Simulation summary

## ScCu₂P₂ [No. 164]
r2SCAN results
total magnetic moment per atom: 0.00 μB/atom